Calculated properties

BaAgGaF6 (P312), hole carriers | HSE06 with spin–orbit coupling (remark: The holes are so heavy that they may hop rather than move in bands, which the calculation assumes) | highest power factor over relaxation time (300 K): 2.5 ×10¹⁰ W/(m K² s) | highest power factor over relaxation time (600 K): 1.9 ×10¹⁰ W/(m K² s) | highest power factor over relaxation time (900 K): 1.5 ×10¹⁰ W/(m K² s)
Ag2InAlO4 (P-3m1) | r²SCAN | nearest neighbours (Al–O): 1.99 Å | nearest neighbours (Ag–O): 2.09 Å | nearest neighbours (In–O): 2.13 Å
Ba(SCN)Cl·H2O (Pnma) | r2SCAN+rVV10 | rms displacement at 298 K (Ba, a): 0.114 Å | rms displacement at 298 K (Ba, b): 0.112 Å | rms displacement at 298 K (Ba, c): 0.126 Å | rms displacement at 298 K (C, a): 0.122 Å | rms displacement at 298 K (C, b): 0.123 Å | rms displacement at 298 K (C, c): 0.142 Å
defect stannite ZnIn2Se4 | r2SCAN+rVV10 and r2SCAN (remark: signs depend on the cell's orientation) | piezoelectric stress coefficient (e14): -0.23 C/m² | piezoelectric stress coefficient (e36): -0.23 C/m²
dravite tourmaline NaMg3Al6Si6O18(BO3)3(OH)4 | r²SCAN | vibrational free energy (50 K): 115 meV/atom | vibrational free energy (100 K): 115 meV/atom | vibrational free energy (200 K): 110 meV/atom | vibrational free energy (298 K): 101 meV/atom | vibrational free energy (600 K): 43 meV/atom | vibrational free energy (1000 K): -83 meV/atom
AgIn3Sb2Te2 (P-4m2), conduction-band electrons | r2SCAN with spin–orbit coupling (remark: The undoped crystal's own electrons and holes change the coefficient by 10 μV/K or more up to 10¹⁸ per cm³ at 600 K and up to 10¹⁹ at 900 K, and the second set's often at heavier doping and lower temperature too. Those values hang on the gap, and on giving electrons and holes the same relaxation time. r2SCAN usually makes a gap too narrow. HSE06 gives these bands a gap of 0.27 eV) | Seebeck coefficient at 600 K (doping 1e+18 per cm³): -86 μV/K | Seebeck coefficient at 600 K (doping 1e+19 per cm³): -101 μV/K
Cu13Ge3WS16 (P-43n), at 300 K | r²SCAN (remark: metallic, and in good metals electrons carry most of the heat; the lattice part leaves out scattering by electrons, so may be too high) | lattice thermal conductivity: 3.8 W/(m K) | isotopically pure lattice thermal conductivity: 3.8 W/(m K) | lattice thermal conductivity in 100 nm grains: 1.9 W/(m K) | lattice thermal diffusivity: 1.8 mm²/s | isochoric heat capacity: 2.10 MJ/(m³ K) | heat capacity weighted anharmonic linewidth percent of frequency: 6.0
ScPdGe (P-62m) | r²SCAN | phonon-limited resistivity at 300 K: 49.0 μΩ cm